First-principles data

Formula; Symmetry; Case; Theory; Result
CoCuBi3; P63mc; constrained to the CoCuSn3 lattice; vdW-DF-C09; DOS within ~0.2 eV of EF 0.610 states/eV per atom
Cs2YbBrCl3; Cmmm; -; HSE06; cell volume per atom 36.8 Å^3/atom